Simulation summary

silver sulfide (Ag₂S) (space group Cmcm)
functional: r²SCAN
m*_DOS (electrons): 0.52 m_e
effective density of states in the conduction band at 300 K: 9.3e+18 cm^-3
energy separation to the next conduction band: 0.13 eV
hole effective mass: 0.62 m_e
hole DOS effective mass: 3.2 m_e
VB effective density of states at 300 K: 1.4e+20 cm^-3
measured: Ag2S (α, acanthite, P21/c): hole mass 1.096 m_e (polycrystal)

SnNTe (space group P2₁/c)
functional: r2SCAN + SOC
spin-splitting energy ΔE (VB): 0.00 meV
k-linear spin-splitting coefficient of the valence band: 0.00 eV Å
conduction-band spin splitting: 0.00 meV
linear spin-splitting coefficient of the conduction band: 0.00 eV Å

Ba₆TeSe₃S₂ (space group C2/m)
functional: r2SCAN+rVV10
G: 23.3 GPa
elastic modulus (E): 58.7 GPa
lateral contraction ratio ν: 0.26
crystal density: 4.80 g/cm³
bulk modulus (K): 40.3 GPa
A^U: 1.1

Ba₂NiCu₃Si₂ (barium nickel copper silicide) (space group P3m1)
functional: r²SCAN
remark: metallic, and in good metals electrons carry most of the heat
K/μ: 2.35
P-wave velocity V_P: 4.31 km s⁻¹
v_t: 2.24 km s⁻¹
Debye velocity: 2.51 km s⁻¹
θ_D: 272 K
minimum lattice thermal conductivity: 0.65 W/(m K)

Sr₂IrPt₃Ge₄ (strontium iridium platinum germanide) (space group P-4m2)
functional: r²SCAN
bulk elastic modulus: 117 GPa

Ba-Pt-Zn compound Ba₂PtZn (space group Amm2)
functional: r²SCAN
D(E_F) with spin-orbit interaction: 0.69 per eV per atom

Hf₄C₂SbS (space group P-6m2)
functional: r²SCAN
volume-normalized absorption cross section of a small nanosphere in water (400–700 nm): 19 μm²/μm³
volume-normalized absorption cross section of a small nanosphere in water (700–1350 nm): 4.9 μm²/μm³

TaV5Pt2 (space group P-4m2)
functional: r²SCAN
bulk elastic modulus: 209 GPa

Na₅Nd₄Ge₄O₁₆F (space group I-4)
functional: r²SCAN
C11: 139 GPa
C12: 73.7 GPa
C13: 62.4 GPa
C33: 155 GPa
C44: 43.0 GPa
C66: 35.6 GPa

Rb₂SbB₃O₈ (space group P2₁/c)
functional: r²SCAN
bulk modulus (K): 55.1 GPa

Zr-Ti compound Zr₅Ti (space group Amm2)
functional: r²SCAN
reflectance (λ = 450 nm): 62 %
reflectance (λ = 550 nm): 63 %
reflectance (λ = 633 nm): 64 %
reflectance (λ = 650 nm): 63 %

Cs₂CaMnBr₆ (cesium calcium manganese bromide) (space group P-3m1)
functional: r2SCAN+U+rVV10
Cs 5p orbital occupancy per atom: 6.0
normalized first moment of the occupied Cs 5p projected density of states about the VBM: -7.10 eV
Mn 3d orbital occupancy per atom: 5.2
normalized first moment of the occupied Mn 3d projected density of states about the VBM: -3.18 eV
Br 4p orbital occupancy per atom: 5.7
normalized first moment of the occupied Br 4p projected density of states about the VBM: -1.70 eV